First-principles data

- ordered TiGe0.25Si1.75 in I212121, no. 24: DFT-r2SCAN r²SCAN adhesion energy per unit area on ruthenium (0001) 4.95 J m⁻², adhesion-to-cohesion ratio for contact with ruthenium (0001) at the r²SCAN level 0.88
- Ti2GeC MAX phase in P63/mmc, no. 194: DFT-r2SCAN r²SCAN adhesion energy per unit area on ruthenium (0001) 5.00 J m⁻², adhesion-to-cohesion ratio for contact with ruthenium (0001) at the r²SCAN level 0.888